compound, symmetry, system, theory, remark, result
Ru2Si, Pnma, "vacancy–N complex (V_{Ru}–N_{i}), vacancy on the 4c Ru site whose nearest neighbor is Si at 2.44 Å, in a hole beside the vacant site", RPBE, not checked against measurements, "formation energy above that of the most favorable N site, at the Ru-rich extreme where the formation energy of a native defect falls to zero 0.95 eV; formation energy above that of the most favorable N site, at the Si-rich extreme where the formation energy of a native defect falls to zero 0.30 eV; formation energy relative to the most stable N site, at the midpoint of the chemical potential range 0.63 eV"
Al3Lu, Pm-3m, vacancy–N complex (V_{Lu}–N_{i}), GGA-PBEsol, not checked against measurements, "formation energy above that of the most favorable N site, at the Al-rich extreme where the formation energy of a native defect falls to zero 0.00 eV; formation energy above that of the most favorable N site, at the Lu-rich extreme where the formation energy of a native defect falls to zero 2.66 eV; formation energy relative to the most stable N site, at the midpoint of the chemical potential range 1.27 eV"
Ta, Im-3m, vacancy–N complex (V_{Ta}–N_{i}), r²SCAN, not checked against measurements, formation energy above that of the most favorable N site 2.80 eV